## Ca2MnGaO5 in Ima2, Ga–Mn antisite pair, charge: 0
r²SCAN+U results
energy to exchange two nearby atoms: 1.05 eV

## HoAu3Al7 (0001) in R-3c, terminated by a half layer of Ho over 3 Al
r²SCAN results
work function: 3.98 eV